First-principles data

Ge2SnSiO8 [Pm, #6], ε_biax = -0.5% in the (001) plane by HSE06@PBE => theoretical band-gap energy 3.7 eV
Mn4TiZr [P-3m1, #164] by PBE => theoretical band gap on the k-point mesh, which may exceed the true gap (0 if below 0.1 eV) 0.00 eV
NiPtFe2 [P3m1, #156], in the unit cell of Ru2PtNi by SCAN => electronic DOS in a window of about ±0.2 eV centered on the Fermi energy 0.984 states/eV per atom, Fermi velocity averaged over the Fermi surface 3.047 10⁵ m/s, spin polarization ratio near the Fermi energy -66.56 %, maximum site-projected spin moment 3.096 μB
PtFe2 [C2/m] by MACE-MPA-0 (machine-learned potential) => ΔHf -0.1 eV/atom